BaYF5 in C2/c
functional: r²SCAN shifted to the HSE06 gap
onset of direct absorption at 1 per μm: 9.65 eV
calculated onset above band gap: 0.06 eV
onset of direct absorption at 10 per μm: 10.26 eV
direct absorption at 589 nm: 0.00 per μm
efficiency of an ideal solar cell 0.5 μm thick by direct absorption: 0.0 %

CsRbH2 in P4/mmm
functional: r²SCAN+rVV10 shifted to the HSE06 gap
onset of direct absorption at 1 per μm: 3.23 eV
calculated onset above band gap: 0.18 eV
onset of direct absorption at 10 per μm: 4.03 eV
direct absorption at 589 nm: 0.00 per μm
efficiency of an ideal solar cell 0.5 μm thick by direct absorption: 2.9 %